DFT results

(100) AgCu4Sm surface (F-43m, no. 216), top layer 2 Cu, then Sm
functional: DFT-r2SCAN
work function φ: 4.17 eV

ReHfSi (P-62m, no. 189), neutral Hf vacancy, μ_Hf at the Hf-rich limit
functional: DFT-r2SCAN
formation energy without structural relaxation: 5.96 eV
change in net magnetisation: 0.0 μ_B

(10-2) W2Sr3O9 surface (C2/c, no. 15), top layer O, then O, from the bulk band edges
functional: DFT-HSE06
VBM depth below vacuum: 7.80 eV

ZnCu2Sr2O2S2 (I4/mmm, no. 139), neutral O vacancy, μ_O at the O-rich limit
functional: DFT-r2SCAN
formation energy without structural relaxation: 5.24 eV
change in net magnetisation: 0.0 μ_B